HSE06 run on monoclinic HfO2, carbon–vacancy complex (C_O–Va_O), on O bonded to 4 Hf at 2.20 Å on average and O bonded to 3 Hf at 2.08 Å on average, magnetization 1 μB per cell at charge +3 and 0 μB per cell at charge +2, not the lowest-energy form at charge +3 (remark: it has rearranged away from the named sites; one charge is never the lowest (negative U); such values missed their lab check) finished: emission FWHM at 0 K for electron capture in charge state +3 = 0.47 eV
r²SCAN run on 3C-GaP, rhenium-on-gallium substitution (Re_Ga), M_tot = 0 μ_B at q = 0, M_tot = 1 μ_B at q = -1 (remark: such values missed their lab check) finished: emission FWHM at 0 K for electron capture in charge state 0 = 0.13 eV, PL FWHM (0 K, hole capture, initial charge -1) = 0.14 eV